DFT results

* V2Ir3Al (space group P4/mmm): r2SCAN N(E) within ~0.2 eV of EF 0.744 states/eV per atom, direction-averaged Drude plasma frequency 5.710 eV, basal-plane Drude plasma energy ħω_p 6.043 eV, bare c-axis plasma frequency ωp,c 4.976 eV, direction-averaged ρλ 8.114 10⁻¹⁶ Ω m², ab-plane ρ × λ 6.839 10⁻¹⁶ Ω m²
* Hg1 La2 Pt2 (space group Immm, #71), lattice parameters set to La2Pt2Zn values: PBEsol N(E) within ~0.2 eV of EF 0.695 states/eV per atom
* Al1 Mn3 V2 (space group Cmmm, #65), +1.6% strain applied along the [100] axis: PBEsol (remark: doubtful) N(E) within ~0.2 eV of EF 0.631 states/eV per atom, spin polarisation near the Fermi level -73.09 %, highest spin moment of any atom 1.014 μ_B, strain energy per atom 2.944 meV atom⁻¹, axial stress under uniaxial loading (tensile positive) 4.928 GPa
* CrB-type NbB (space group Cmcm), -0.8% biaxial strain in the (001) plane: HSE06 N(E) within ~0.2 eV of EF 0.199 states/eV per atom, Fermi-surface average of vF 6.616 10⁵ m/s, strain energy per atom 2.911 meV atom⁻¹, average in-plane stress (tensile positive) -5.218 GPa
* CrB-type scandium monosilicide (space group Cmcm, #63), -1% strain applied along the [010] axis: PBEsol N(E) within ~0.2 eV of EF 0.517 states/eV per atom, Fermi-surface average of vF 4.323 10⁵ m/s, strain energy per atom 1.353 meV atom⁻¹, axial stress under uniaxial loading (tensile positive) -2.510 GPa
* Ge2 Ta1 Ti1 (space group Pmmm, #47): PBEsol N(E) within ~0.2 eV of EF 0.548 states/eV per atom, Fermi-surface average of vF 5.090 10⁵ m/s, Voigt–Reuss–Hill shear modulus 67.93 GPa, aggregate Young's modulus Y (VRH) 177.4 GPa, Hill-averaged Poisson ratio 0.306, polycrystalline longitudinal sound velocity 5.001 km/s
* Al3 As1 Ga1 N3 (space group P3m1, #156), (0001) biaxial strain, ε = -0.8%: LDA N(E) within ~0.2 eV of EF 0.159 states/eV per atom, strain energy per atom 1.243 meV atom⁻¹, average in-plane stress (tensile positive) -1.818 GPa
* CrB-type yttrium monosilicide: r2SCAN+D3(BJ)-ATM N(E) within ~0.2 eV of EF 0.479 states/eV per atom, Fermi-surface average of vF 4.724 10⁵ m/s
* hexagonal Ni3In: AM05+SOC N(E) within ~0.2 eV of EF 1.145 states/eV per atom, highest spin moment of any atom 0.182 μ_B, magnitude of the largest atomic orbital magnetic moment 0.014 μ_B
* Hg1 Sn1 Yb1 (space group P63mc, #186), +2% (0001) biaxial strain, out-of-plane dimension fixed: r2SCAN (remark: doubtful) N(E) within ~0.2 eV of EF 0.810 states/eV per atom
* Ga2 Mg6 N1 (space group Fm-3m, #225): r2SCAN N(E) within ~0.2 eV of EF 0.409 states/eV per atom
* Cd1 N2 Ta1 (space group P4/mmm, #123): LDA (VWN) N(E) within ~0.2 eV of EF 0.261 states/eV per atom, Fermi-surface average of vF 6.633 10⁵ m/s
* Au1 C1 Fe1 Sc2 (space group P4/mmm, #123), pressurized to 4 GPa: r2SCAN+rVV10 N(E) within ~0.2 eV of EF 0.592 states/eV per atom
* ZrTiAg2Cu2In2 (space group P-4m2): PBEsol N(E) within ~0.2 eV of EF 0.464 states/eV per atom
* Nb1 Ti1 V1 W1 (space group F-43m, #216), (001) biaxial strain, ε = -1.5%: HSE06 N(E) within ~0.2 eV of EF 1.269 states/eV per atom, Fermi-surface average of vF 4.655 10⁵ m/s, strain energy per atom 4.105 meV atom⁻¹, average in-plane stress (tensile positive) -3.028 GPa
* Pb2GeSn (space group P3m1), -2.4% biaxial strain in the (0001) plane: AM05 N(E) within ~0.2 eV of EF 0.181 states/eV per atom, strain energy per atom 9.883 meV atom⁻¹, average in-plane stress (tensile positive) -1.947 GPa
* Nb1 V4 W1 (space group F-43m, #216): PBEsol+SOC N(E) within ~0.2 eV of EF 0.562 states/eV per atom
* O2 Y1 (space group P-1, #2): MS-B86bl N(E) within ~0.2 eV of EF 0.488 states/eV per atom
* Ba1 In1 Pd1 Si2 (space group I4mm, #107): PBEsol N(E) within ~0.2 eV of EF 0.334 states/eV per atom, Voigt–Reuss–Hill shear modulus 36.30 GPa, aggregate Young's modulus Y (VRH) 94.10 GPa, stiffness matrix element C11 137.3 GPa, stiffness matrix element C12 42.22 GPa, stiffness matrix element C13 52.67 GPa
* La4 Se3 Sn1 (space group I4/mmm, #139): HISS N(E) within ~0.2 eV of EF 0.329 states/eV per atom, Voigt–Reuss–Hill shear modulus 38.53 GPa, aggregate Young's modulus Y (VRH) 97.00 GPa, stiffness matrix element C11 163.4 GPa, stiffness matrix element C12 18.01 GPa, stiffness matrix element C13 18.53 GPa
* Cu1 Ir1 Mg4 (space group I422, #97), pressurized to 7.5 GPa: HISS N(E) within ~0.2 eV of EF 0.119 states/eV per atom
* Au1 Ge1 La2 (space group Amm2, #38), lattice parameters set to La2RhGe values: rMS-RPBEl N(E) within ~0.2 eV of EF 0.779 states/eV per atom, Fermi-surface average of vF 3.100 10⁵ m/s
* Au1 In1 Pd1 (space group R-3m, #166): LDA N(E) within ~0.2 eV of EF 0.354 states/eV per atom
* Ta4W (space group R-3m): rMS-RPBEl N(E) within ~0.2 eV of EF 1.034 states/eV per atom